First-principles data

When tetragonal AgPd$_{2}$W [P4/mmm] (under an applied pressure of 16 GPa) is calculated with DFT (PBEsol), the V/N is 14.5 Å³/atom.
We ran DFT (r2SCAN) on orthorhombic C$_{4}$Nb$_{3}$ [Immm] and found that its V/N is 10.4 Å³/atom.